Calculated properties

PBE0-D3(BJ)/SMD//B3LYP-D4 with 12 explicit outer waters run on ligand substitution in water (C₄H₄O₆²⁻ + [Al(H₂O)₆]³⁺ ⇌ [Al(C₄H₄O₆)(H₂O)₄]⁺ + 2 H₂O), ligand, in any protonation state: L-tartrate (remark: the same calculation in ωB97M-V/SMD missed its lab check; the method's mean absolute error on like measurements is 2.2 log units) finished: log10 of the complex formation constant at 25 °C = 8.5
rev-vdW-DF2//r²SCAN+rVV10 run on initially clean Ru(0001) after adsorption of 11.9 S atoms per nm², surface unit cell of 0.76 nm² (remark: a rebuilt layer, which a real surface needn't reach; r2SCAN+rVV10 missed its lab check on level shifts) finished: surface work function = 5.24 eV, shift in work function (ΔΦ) caused by the surface modification = 0.00 eV
rev-vdW-DF2 run on C₂H₆/C49-TiSi₂(021) (Si-terminated, a < c < b) (remark: this method missed its lab check) finished: adsorption energy (negative values indicate binding) = -0.20 eV, formation energy relative to CH₄(g) and H₂(g) = 0.51 eV
optB88-vdW//rev-vdW-DF2 run on *Hf(NH₂)I₂ → *Hf(NH₂)I + *I on the Hf/N-terminated HfN(100) facet (remark: the same calculation in rev-vdW-DF2 missed its lab check) finished: activation energy from the adsorbed reactant = 0.05 eV
r2SCAN run on GaN (P63mc), Te on N's site at the I1 stacking fault on (0001), charge +1 finished: Bader charge on Te at the site closest to the fault plane = -0.67 e, shortest interatomic distance from Te at the site adjacent to the fault plane (closest site) = 2.425 Å, Q_Bader(Te), far from the fault = -0.68 e, nearest-neighbor distance of Te far from the fault = 2.426 Å
r²SCAN on HSE06 geometries run on zinc blende SiGe (F4̄3m, #216), Hᵢ-v_Si, an ordered alloy, charge -1, spin 1, about C3v symmetry, nucleus: Ge with 4 Si at 2.40 to 2.42 Å, 4.09 Å from the atom with the most spin, mean of 6 alike finished: atomic spin population (Voronoi partitioning) = 0.031 electrons
transition-state theory on r²SCAN+rVV10 run on amorphous HfO2 with 6.7 OH per nm², bis(cyclopentadienyl)dimethylhafnium adsorbed on a full inhibitor layer of (dimethylamino)trimethylsilane (bound by SiMe3(NMe2) + H* → SiC3H9* + C2H7N; 2.5 per nm²), 1.19 nm² cell (remark: not checked against measurements; one patch of a glass that a learned potential made; with estimated vibrations) finished: molecular desorption activation energy from the local Arrhenius slope at 250 °C = 0.65 eV, log10 of the pre-exponential factor for molecular desorption in s⁻¹ at 250 °C = 17.8, base-10 logarithm of the rate constant for desorption of the intact molecule in s⁻¹ at 150 °C = 10.1, base-10 logarithm of the rate constant for desorption of the intact molecule in s⁻¹ at 250 °C = 11.6, base-10 logarithm of the rate constant for desorption of the intact molecule in s⁻¹ at 350 °C = 12.5
rev-vdW-DF2 run on gaseous Rh2(C11H19N2)4 in the saturated vapor over solid Rh2(C11H19N2)4 (C11H19N2 has SMILES CC(C)(C)c1cc(C(C)(C)C)[n-]n1), C2/c phase, molecular solid, 2 formula units in each primitive cell (remark: this method missed its lab check on differences between like compounds; melting and decomposition are ignored; this method overstates metal-organics' vapor pressures, on average over tenfold; this functional's sublimation energies depend on the pseudopotentials) finished: amount fraction at the temperature at which the equilibrium vapour pressure is 1 Torr = 1